DFT-r2SCAN predicts that monoclinic BaZr₂O₅ (barium zirconium oxide) in C2/m, monoclinic has an average vibrational frequency of the barium atoms of 89 cm-1, an average vibrational frequency of the zirconium atoms of 232 cm-1 and an average vibrational frequency of the oxygen atoms of 393 cm-1. DFT-r2SCAN predicts that tetragonal intermetallic YAg₂ in I4/mmm, tetragonal has an average vibrational frequency of the yttrium atoms of 140 cm-1 and an average vibrational frequency of the silver atoms of 91 cm-1. DFT-r2SCAN gives orthorhombic Fe₂GeS₄ in Pnma, orthorhombic an average vibrational frequency of the iron atoms of 141 cm-1, an average vibrational frequency of the germanium atoms of 205 cm-1 and an average vibrational frequency of the sulfur atoms of 247 cm-1. r2SCAN+U gives inverse spinel Co₂CuO₄ in Imma, orthorhombic an arithmetic mean of the phonon frequencies of 398 cm-1, a Θ_D from the first moment of the phonon DOS of 764 K, a widest gap in the phonon density of states of 0 cm-1, a zero-point vibrational energy of 74.1 meV per atom and a constant-volume specific heat capacity at 298 K of 0.518 J/(g K). r2SCAN+rVV10 predicts that orthorhombic Sr₃AlAs₃ (strontium aluminum arsenide) in Cmce, orthorhombic has an average vibrational frequency of the strontium atoms of 107 cm-1, an average vibrational frequency of the aluminum atoms of 297 cm-1 and an average vibrational frequency of the arsenic atoms of 137 cm-1. r2SCAN+rVV10 gives tetragonal AgAl₅Se₈ (silver aluminum selenide) in P4̄2m, tetragonal an average vibrational frequency of the silver atoms of 79 cm-1, an average vibrational frequency of the aluminum atoms of 308 cm-1 and an average vibrational frequency of the selenium atoms of 149 cm-1. DFT-r2SCAN gives Ga4AsP3 in P-43m an average vibrational frequency of the gallium atoms of 180 cm-1, an average vibrational frequency of the arsenic atoms of 197 cm-1 and an average vibrational frequency of the phosphorus atoms of 316 cm-1. DFT-r2SCAN gives Ba3Rh2HfO9 in P-3m1 an arithmetic mean of the phonon frequencies of 283 cm-1, a Θ_D from the first moment of the phonon DOS of 543 K, a widest gap in the phonon density of states of 161 cm-1, a zero-point vibrational energy of 52.7 meV per atom and a constant-volume specific heat capacity at 298 K of 0.332 J/(g K).